DFT results

| Formula | Symmetry | Theory | Isotropic shear modulus μ (Hill approximation) [GPa] | E_Hill [GPa] | Poisson's ratio (Hill) | Longitudinal wave speed cL in a polycrystal [km s⁻¹] | Transverse elastic wave velocity in the polycrystal [km s⁻¹] | Debye temperature from elastic wave velocities [K] |
|---|---|---|---|---|---|---|---|---|
| SrHOBr | C2/m, no. 12 | SevenNet-l3i5 (machine-learned potential) | 9.36 | 25.06 | 0.339 | 3.287 | 1.624 | 194.9 |